With ωB97M-V//r2SCAN+rVV10, we obtain for the reaction Si2Cl6 → SiCl3* + SiCl3* (dissociative adsorption; SiCl3 = trichlorosilyl) on bare MgO(100) (1.41 nm² cell) (remark: not checked against measurements) a reaction energy from separated reactants to product of -1.72 eV.